With DLPNO-CCSD(T)/CBS//B3LYP-D4 plus ωB97M-V/SMD solvation, we obtain for Si–H bond scission by HCl(aq) in the Si(SiH3)3–H cluster model of Si (direct mechanism with no adduct intermediate, 3 additional explicit waters, preformed etchant complex at 1 mol/L) (remark: this method missed its lab check; the change with temperature is unreliable) a log10 of the Eyring rate per bond in s⁻¹ (80 °C, 1 mol/L of preassociated etchant) of -4.1.